Computed values

| crystal | symmetry | system | functional | result |
|---|---|---|---|---|
| hexagonal BaPtBi | P6₃/mmc | (112̄0) face, 4.7 Å thick film | r²SCAN | density of states within about 0.4 eV of the Fermi level 0.728 states/eV per atom |
| trigonal RuCu₃Al₆ | P3m1 | Sn incorporated on the Al sublattice (site 3 of 6), 1-in-24 replacement | GGA-PBEsol | density of states within about 0.4 eV of the Fermi level 0.213 states/eV per atom |
| Ag3CuIn | Pnma | (100) surface, 7.0 Å film | r²SCAN | density of states within about 0.2 eV of the Fermi level 0.300 states/eV per atom |
| zircon-type gadolinium chromate(V) | - | (110) face, 5.1 Å thick film | GGA-PBEsol | mean distance to the nearest neighbour 1.785 Å; distance between the film's outermost nuclei 4.455 Å; shortest distance between two atoms 1.660 Å |